compound & space group & method & unscreened Drude plasma frequency ħω_p [eV] & lowest bare plasma energy over all polarisations [eV] & lowest-energy plasmon [eV] & absorptance averaged over the solar spectrum in the opaque limit [%] & visible light transmission (VLT) through a 10 nm film [%] & hyperbolic bandwidth [eV] \\
\hline
CsMg4Pb2 & #166 & r²SCAN & 2.70 & 0.70 & 8.87 & 45 & 22 & 0.08 \\